DFT results

Calculations on Cs2AgSbI6 (space group P4/mmm) (+1.2% biaxial strain in the (100) plane) with PBEsol yield a length of lattice vector c of 12.22 Å, a mass density of 4.881 g cm⁻³, a mean NN distance of 3.150 Å, a shortest I–neighbor distance in the first coordination shell of 2.930 Å, a longest I bond length in the first coordination shell of 3.116 Å and an out-of-plane strain normal to (100) of -0.683 %.
Calculations on Pb4FeRuTa2O12 (space group I4/mmm) (-2% uniaxial strain along [100]) with PBEsol yield a length of lattice vector c of 16.13 Å, a mass density of 10.10 g cm⁻³, a mean NN distance of 2.109 Å, a shortest Pb–neighbor distance in the first coordination shell of 2.645 Å, a longest Pb bond length in the first coordination shell of 3.015 Å and an average lateral strain of 0.707 %.
Calculations on tetragonal Pb$_2$HfSnO$_6$ (space group I4/m, tetragonal) (biaxially strained by +1.6% in the (100) plane) with PBEsol yield a length of lattice vector c of 8.387 Å, a mass density of 9.729 g cm⁻³, a mean NN distance of 2.187 Å, a shortest Pb–neighbor distance in the first coordination shell of 2.654 Å, a longest Pb bond length in the first coordination shell of 3.207 Å and an out-of-plane strain normal to (100) of -1.406 %.
Calculations on tetragonal CdZnO$_2$ (space group P-4m2, tetragonal) (biaxially strained by -1% in the (100) plane) with PBE yield a length of lattice vector c of 4.918 Å, a mass density of 6.038 g cm⁻³, a mean NN distance of 2.062 Å, a shortest Cd–neighbor distance in the first coordination shell of 2.213 Å, a longest Cd bond length in the first coordination shell of 2.215 Å and an out-of-plane strain normal to (100) of 1.071 %.
Calculations on tetragonal MgSnO$_2$ (space group P4mm, tetragonal) with PBE+D3(BJ) (remark: doubtful) yield a length of lattice vector c of 4.580 Å.
With PBE, we obtain for tetragonal PbZrO$_2$Se (space group P4mm, tetragonal) (biaxially strained by +1% in the (100) plane) a length of lattice vector c of 6.221 Å, a mass density of 6.699 g cm⁻³, a mean NN distance of 2.308 Å, a shortest Se–neighbor distance in the first coordination shell of 2.615 Å, a longest Se bond length in the first coordination shell of 2.615 Å and an out-of-plane strain normal to (100) of -0.788 %.
With PBE, we obtain for trigonal Ba$_2$SrTi$_3$O$_9$ (space group P3m1, trigonal) (biaxially strained by -0.75% in the (001) plane) a length of lattice vector c of 7.021 Å, a mass density of 5.524 g cm⁻³, a mean NN distance of 2.053 Å, a shortest Sr–neighbor distance in the first coordination shell of 2.685 Å, a longest Sr bond length in the first coordination shell of 2.993 Å and an out-of-plane strain normal to (001) of 0.086 %.
With PBE, we obtain for hexagonal Mg$_{14}$AlSb (space group P-6m2, hexagonal) (biaxially strained by -1.2% in the (10-10) plane) a length of lattice vector c of 10.02 Å, a mass density of 2.288 g cm⁻³, a mean NN distance of 3.084 Å, a shortest Mg–neighbor distance in the first coordination shell of 3.061 Å, a longest Mg bond length in the first coordination shell of 3.238 Å and an out-of-plane strain normal to (10-10) of 1.136 %.
Calculations on tetragonal FeCo$_3$ (space group P4/mmm, tetragonal) (biaxially strained by -1% in the (100) plane) with PBE yield a length of lattice vector c of 7.064 Å, a mass density of 8.707 g cm⁻³, a mean NN distance of 2.470 Å, a shortest Fe–neighbor distance in the first coordination shell of 2.484 Å, a longest Fe bond length in the first coordination shell of 2.539 Å and an out-of-plane strain normal to (100) of 0.776 %.
Calculations on CdMnSeTe (space group R3m) (no spin) with PBEsol (remark: doubtful) yield a length of lattice vector c of 21.08 Å.
With PBE+D3(BJ), we obtain for trigonal Zr$_2$S$_3$Se (space group P3m1, trigonal) (remark: doubtful) a length of lattice vector c of 12.04 Å.
Calculations on rhombohedral MgCaO$_2$ (space group R-3m, rhombohedral) (biaxially strained by +1% in the (11-20) plane) with PBEsol yield a length of lattice vector c of 15.78 Å, a mass density of 3.452 g cm⁻³, a mean NN distance of 2.222 Å, a shortest O–neighbor distance in the first coordination shell of 2.184 Å, a longest O bond length in the first coordination shell of 2.341 Å and an out-of-plane strain normal to (11-20) of -0.600 %.